Within OFR2, YAu2As2 (P-3m1) is found to have a computed bandgap energy of 0.0 eV. Within hybrid DFT (HSE06), VTiSiC3 (P3m1) (+1.2% shear strain between [11-20] and [1-100]) is found to have an electronic density of states near the Fermi level (within about 0.2 eV) of 0.255 states/eV per atom, a strain energy per atom of 0.600 meV/atom and a shear stress of 1.400 GPa. Ag3Au (I4/mmm) (ε_biax = -1% in the (001) plane) was studied in vdW-DF3-opt2, where its computed bandgap energy equals 0.0 eV. BaPdO3 (P6322) (on the lattice of CaPdO3) was studied in hybrid DFT (HSE06), where its computed bandgap energy equals 3.4 eV. Bi2Mg2Sr (I4/mmm) was studied in SevenNet-l3i5+D3(BJ) (machine-learned potential), where its lowest zone-center optical phonon frequency (negative if imaginary) equals 34.47 cm^-1. Within DFT (LDA), CsI2K2ORb (I4mm) is found to have a computed bandgap energy of 1.2 eV. Within hybrid DFT (HSE06), CaZnBr2 (R-3m) is found to have a computed bandgap energy of 3.0 eV. OSrTeZn (P63mc) was studied in evGW0@r²SCAN, where its computed bandgap energy equals 3.4 eV. Within BLYP, Ba3GeO5 (P-43m) is found to have a G_H of 21.56 GPa, a polycrystalline Young's modulus (Hill) of 58.26 GPa, a stiffness matrix element C11 of 86.16 GPa, a stiffness matrix element C12 of 54.69 GPa and a stiffness matrix element C44 of 26.63 GPa. Within DFT-PBEsol, CSiY3 (Pm-3m) is found to have a volume per atom of 21 Å³ per atom. ordered MgTe0.75Se0.25 (P63mc) was studied in DFT (r2SCAN), where its volume per atom equals 32 Å³ per atom. SiP (R3m) was studied in PBEsol on HSE06 bands + SOC, where its hole mobility within the (001) plane at 300 K equals 115.0 cm2/V·s. Cu4Pd3Zn (Im-3m) was studied in DFT (r2SCAN), where its electronic density of states near the Fermi level (within about 0.4 eV) equals 0.322 states/eV per atom and its highest zone-center phonon frequency of the computed cell equals 249.6 cm^-1. InSb (uniaxial strain ε = +2.4% along [110]) was studied in DFT (r2SCAN), where its mass per unit volume equals 5.515 g/cm3, its mean NN distance equals 2.841 Å, its minimum distance from In to its nearest neighbors equals 2.841 Å, its maximum first-shell bond length around indium equals 2.859 Å and its average transverse strain equals -0.637 %. Measurements on unstrained InSb (zincblende, F-43m) find a density of 5.7751 g/cm³ (300 K). Within hybrid DFT (HSE06), ordered SrSi1.5Ge0.5 (Pmm2) is found to have a volume per atom of 25 Å³ per atom. Within optB88-vdW, Ag2Al (P-62m) is found to have a volume per atom of 17 Å³ per atom.